Simulation summary

Calculations on cubic zinc sulfide (110) on antifluorite sodium oxide (110), lattice match 2 with r2SCAN+rVV10 yield a work of separation of 0.859 J/m², a shortest distance across of 1.92 Å and an interface dipole of 2.39 eV.